DFT results

Crystal; Space group; System; Method; Remark; Calculated band gap [eV]
Ba2Cu2STeSe; Cm, No. 8; -; HSE06; -; 1.8
PdFeOTe; P4/nmm, No. 129; -1.5% strain along [110], no Poisson relaxation; HSE06; doubtful: it relaxed to a cell whose proportions differ from the given one's by over 8%; 0.0
La2Y2Sn2O; I4/mmm, No. 139; -; r2SCAN-L; -; 0.0
rock-salt tantalum monoxide; -; -; M06-SX; -; 0.0